Calculated properties

Co2CuAl (P4/mmm) was studied in PET-OMat-S (machine-learned potential), where its elastic constant C44 equals 115.7 GPa, its Poisson's ratio (Hill average) equals 0.317, its longitudinal speed of sound in a polycrystal equals 5.760 km/s, its transverse speed of sound in a polycrystal equals 2.980 km/s and its elastic Debye temperature equals 439.0 K.